Computed values

| formula | symmetry | system | method | average electron effective mass [mₑ] |
|---|---|---|---|---|
| ordered Sr₀.₅Ca₀.₅HfO₃ | #123 | - | DFT-r2SCAN | 0.50 |
| AgAlGe₂O₆ | #148 | - | PW91 | 0.37 |
| KLiBi2O6 | R3 | on the lattice of KLiNb2O6 | DFT-PBE | 0.61 |
| hexagonal molybdenum ditelluride | - | under 0.5 GPa pressure | LDA (VWN) | 0.48 |